Computed values

[GGA-PBEsol] rhombohedral Cd1 Pb2 Sn1 Te4 in R3m, uniaxial strain ε = -1% along [0001]: strain energy = 0.390 meV atom⁻¹, stress along the uniaxial loading direction (positive for tension) = -0.378 GPa
[GGA-PBEsol] rhombohedral Au4 Br8 Li3 Na1 in R-3m, +1.2% biaxial strain parallel to (0001): strain energy = 0.381 meV atom⁻¹, mean biaxial stress (tension positive) = 0.218 GPa
[PET-OMAD-S+D3(BJ) (machine-learned potential)] InGa7Se7S in P3m1, +1% biaxial strain in the (0001) plane: strain energy = 1.600 meV atom⁻¹, mean biaxial stress (tension positive) = 1.089 GPa
[PET-OMat-S (machine-learned potential)] monoclinic I2 Mg1 O2 Sr2 in C2/m, -1% biaxial strain parallel to (001): strain energy = 1.364 meV atom⁻¹, mean biaxial stress (tension positive) = -0.872 GPa
[PET-OMat-S (machine-learned potential)] La5InSe4 in I4/m, +2% uniaxial strain along [110]: strain energy = 2.213 meV atom⁻¹, stress along the uniaxial loading direction (positive for tension) = 1.201 GPa
[r2SCAN meta-GGA] tetragonal Cd1 Hg1 O1 Te1 in P-4, +0.75% biaxial strain parallel to (001): strain energy = 0.239 meV atom⁻¹, mean biaxial stress (tension positive) = 0.232 GPa
[MACE-MPA-0 (machine-learned potential)] rhombohedral Co2 Hg1 Rh1 Sc4 in R-3m, +2.4% (0001) biaxial strain, out-of-plane dimension fixed: strain energy = 12.83 meV atom⁻¹, mean biaxial stress (tension positive) = 4.682 GPa
[N12] monoclinic Cd2 Hg3 S2 Se3 in Cm, -3.6% biaxial strain parallel to (100): strain energy = 17.30 meV atom⁻¹, mean biaxial stress (tension positive) = -2.660 GPa
[MACE-MPA-0 (machine-learned potential)] tetragonal As4 Ge1 Mg1 Si1 Zn1 in I-4, uniaxial strain ε = +1.2% along [110]: strain energy = 0.682 meV atom⁻¹, stress along the uniaxial loading direction (positive for tension) = 0.765 GPa
[GGA-PBEsol] cubic Sb1 Ti3 in Pm-3n, -2.4% (001) biaxial strain, out-of-plane dimension fixed (remark: doubtful: two programs disagree under PBEsol): strain energy = 23.59 meV atom⁻¹
[HSE12s] cubic Ga1 Li2 Rh1 in F-43m, +2.4% biaxial strain parallel to (001) (remark: doubtful): strain energy = 2.260 meV atom⁻¹
[PET-OMat-S (machine-learned potential)] tetragonal Bi1 Te1 U1 in P4/nmm, +1% biaxial strain parallel to (001): strain energy = 2.294 meV atom⁻¹, mean biaxial stress (tension positive) = 1.175 GPa
[GGA-PBEsol] tetragonal Ca1 Cu1 Ru1 Si2 in I-4m2, -1.5% biaxial strain parallel to (001) (remark: doubtful): strain energy = 3.487 meV atom⁻¹
[PET-OMAD-S (machine-learned potential)] orthorhombic B4 Mo1 Nb1 Re1 V1 in Amm2, +0.5% biaxial strain parallel to (100): strain energy = 0.736 meV atom⁻¹, mean biaxial stress (tension positive) = 2.373 GPa
[MACE-MPA-0 (machine-learned potential)] trigonal Al3 In3 P5 Sb1 in P3m1, +3% (10-10) biaxial strain, out-of-plane dimension fixed: strain energy = 21.97 meV atom⁻¹, mean biaxial stress (tension positive) = 4.424 GPa
[PET-OMat-S (machine-learned potential)] orthorhombic H4 Pt1 Sr1 in Immm, +3.38% [001]/[100] shear strain: strain energy = 0.490 meV atom⁻¹, τ = 0.358 GPa